First-principles data

Within PBEsol, Rb2TeBr2Cl2I2 (space group C2/m) is found to have a volume of 36 Å³ per atom.
Within PBEsol, CsRb2ScF6 (cesium rubidium scandium fluoride) (space group Fm-3m) is found to have a volume of 21 Å³ per atom.
Within HSE06, MgHg3ZnTe5 (magnesium mercury zinc telluride) (space group R3m) is found to have a volume of 34 Å³ per atom.
Within PBEsol, Mg4Au3In intermetallic (space group R-3m) is found to have a volume of 18 Å³ per atom.